Formula; System; Method; Remark; Harmonic wavenumber [cm-1]
a-SiO₂ surface at a coverage of 4.1 OH/nm²; band of the O-H stretch of OH bonded to Hf (one mode per cell) at the reacting site after the step (O)2Hf(NEtMe)2* + H2O → (O)2Hf(NEtMe)(OH)* + HNEtMe (earlier: Hf(NEtMe)4 binds at O-H and loses NEtMe as HNEtMe, then the grafted group loses NEtMe as HNEtMe to another O-H), in-plane cell area of 1.5 nm²; DFT (PBEsol); "such values missed their lab check in r2SCAN+rVV10; one small patch, and a learned potential made the glass; the product may have lower forms"; 3800